Computed values

r²SCAN+SOC gives the (100) facet of AlAu4 (I4/m) (t_film = 10.8 Å) (remark: doubtful: it includes the strain energy of another functional's geometry) a specific surface energy of 1.0 J/m^2. MS-PBEl predicts that a neutral Pt vacancy in Fr2PtTe2 (Immm) (35-atom cell, from the pure elements) (remark: doubtful: it includes the strain energy of another functional's geometry) has a ΔE_f of 1.9 eV. r2SCAN gives a Mn-for-Cu substitution (Mn_{Cu}) (site 1 of 2) in AgCu6In (P-6m2) (1 in every 18 substituted) a substitution energy E_sub of 0.1 eV. PBEsol predicts that AlC2OTi4 (Amm2) has an average volume per atom of 12 A^3/atom. r2SCAN gives Ga2Rh2Sr (I4/mmm) an average volume per atom of 19 A^3/atom. PBEsol predicts that KGeVCl6 (P312) has a Voigt–Reuss–Hill shear modulus of 7.46 GPa, a Young's modulus (Voigt–Reuss–Hill average) of 19.61 GPa, an elastic modulus C11 of 39.63 GPa, an elastic modulus C12 of 22.26 GPa, an elastic modulus C13 of 11.03 GPa and an elastic modulus C33 of 15.76 GPa. PBEsol predicts that a neutral Ag vacancy in Ti4AgIn3 (I4/mmm) (32-atom cell) has an electronic density of states near the Fermi level (within about 0.4 eV) of 1.065 states/eV per atom. SevenNet-0 (machine-learned potential) predicts that a neutral Cr-on-V antisite (8-fold site) in V4CrFe3 (P4/mmm) (32-atom cell, from the pure elements) has a ΔE_f of 0.3 eV. HSE06 gives F3In2O3TlW (R3) a calculated energy band gap of 3.2 eV. HSE06 gives the (100) facet of Fe2NiPd (I4/mmm) (t_film = 7.2 Å) (remark: doubtful: the cells may be in different spin or electronic states, so their differences needn't come from the stated change) an electronic density of states near the Fermi level (within about 0.2 eV) of 0.335 states/eV per atom and a spin polarization near E_F of -38.74 %. MACE-MPA-0 (machine-learned potential) predicts that CdMgSe2TeZn (Cmc21) has a bulk modulus of 44 GPa. HSE06 predicts that a Si-for-Ga substitution (Si_{Ga}) (next to 1 As and 3 P) in As3Ga6P2Sb (Pm) (1 in every 12 substituted) (remark: doubtful: it includes the strain energy of another functional's geometry) has a substitution energy E_sub of 1.9 eV.